{"compound": "AsCl₃", "space_group": "R3̄", "system": "external pressure of 6 GPa", "method": "rev-vdW-DF2", "lowest zone-center optical phonon frequency (negative if imaginary) [cm⁻¹]": 66.85}